Calculated properties

With r2SCAN+SOC, we obtain for V3Cr4 (R-3) an electronic DOS in a window of about ±0.4 eV centered on the Fermi energy of 0.854 states/eV per atom. Calculations on RuRh3Al4 (Pmmm) with GGA-PBEsol yield an electronic DOS in a window of about ±0.4 eV centered on the Fermi energy of 0.204 states/eV per atom. Calculations on Ta substituting for Y in Y2RuAgC (P4/mmm) (1 in 12) with r²SCAN yield an electronic DOS in a window of about ±0.4 eV centered on the Fermi energy of 0.413 states/eV per atom. With GGA-PBEsol, we obtain for Y substituting for Zr in ScZrAuZn (P4mm) (1 in 8) an electronic DOS in a window of about ±0.4 eV centered on the Fermi energy of 0.861 states/eV per atom. With SCAN, we obtain for D022 TaAl3 (I4/mmm) an electronic DOS in a window of about ±0.4 eV centered on the Fermi energy of 0.165 states/eV per atom. With GGA-PBEsol, we obtain for the point defect Cd_W in monoclinic WP2 (1/12 substitution) an electronic DOS in a window of about ±0.4 eV centered on the Fermi energy of 0.309 states/eV per atom. With rVV10, we obtain for Ge substituting for Ta (13-fold site) in Ta2Se (P4/nmm) (25% Ge) an electronic DOS in a window of about ±0.4 eV centered on the Fermi energy of 0.544 states/eV per atom. Calculations on Si7C (Cm) with GFN1-xTB (tight binding) yield an electronic DOS in a window of about ±0.4 eV centered on the Fermi energy of 0.134 states/eV per atom. With GGA-PBEsol, we obtain for a neutral Mo-on-Co antisite in MoCo2Al (Fm-3m) (32-atom cell) an electronic DOS in a window of about ±0.4 eV centered on the Fermi energy of 0.951 states/eV per atom, a spin polarisation in the vicinity of the Fermi level of -3.05 %, a total spin moment per cell of 18.32 μ_B and a maximum local spin moment of 1.229 μ_B. Calculations on the point defect C_P in LaPt2SnP (Cmme) (1/6 substitution) with r²SCAN yield an electronic DOS in a window of about ±0.4 eV centered on the Fermi energy of 0.456 states/eV per atom. With HSEsol, we obtain for the neutral point defect V_Ti (next to 1 Ti, 12 Zn and 3 Zr) in ordered Zr0.25Ti0.75Zn2 (P3m1) (36-atom supercell) an electronic DOS in a window of about ±0.4 eV centered on the Fermi energy of 0.369 states/eV per atom, a spin polarisation in the vicinity of the Fermi level of -5.03 %, a total spin moment per cell of 14.92 μ_B and a maximum local spin moment of 1.468 μ_B. With r²SCAN, we obtain for the neutral point defect V_As in ScPd7As2 (I4/mmm) (30-atom supercell) an electronic DOS in a window of about ±0.4 eV centered on the Fermi energy of 0.337 states/eV per atom. Calculations on the point defect Fe_Zn in Sc4ZnN3 (P6_3/mmc) (16.7% Fe doping) with r2SCAN+rVV10 yield an electronic DOS in a window of about ±0.4 eV centered on the Fermi energy of 0.344 states/eV per atom, a spin polarisation in the vicinity of the Fermi level of -24.73 %, a total spin moment per cell of 2.987 μ_B and a maximum local spin moment of 2.993 μ_B. With r2SCAN+rVV10, we obtain for the point defect Mg_Pt in PtTe (R-3m) (3.85% Mg doping) (remark: doubtful: the k-mesh, or the interpolation on it, may be too coarse) an electronic DOS in a window of about ±0.4 eV centered on the Fermi energy of 0.441 states/eV per atom. Calculations on the point defect Re_Si in Ni3Si (Pm-3m) (1/8 substitution) with HISS yield an electronic DOS in a window of about ±0.4 eV centered on the Fermi energy of 0.297 states/eV per atom. Calculations on Ti substituting for Ta in HfTa2Nb3N6 (P-6m2) (1 in 8) with GGA-PBEsol yield an electronic DOS in a window of about ±0.4 eV centered on the Fermi energy of 0.248 states/eV per atom.